Calculated properties

Compound	Case	Method	Remark	ΔE of the transition state vs. lone neutral DB, free H2 and one hole at E_VBM(Si0.5Ge0.5) [eV]	Relative energy of the final state (zero = isolated neutral dangling bond + H2 gas + hole at E_V of Si0.5Ge0.5) [eV]
Si dangling bond back-bonded to one Ge, one O and one Si near the interface of HfO2/SiO2 on Si0.5Ge0.5(001) pseudomorphically strained to Si	0.4 Å into the Si0.5Ge0.5 from interface 4, the lower (001) face of Si0.5Ge0.5 against SiO2, total charge +1, reaction: Si-H + H on an anion → bare Si + H2	HSE06 hybrid DFT	one path at one site in one model; this method missed its lab check	0.71	0.04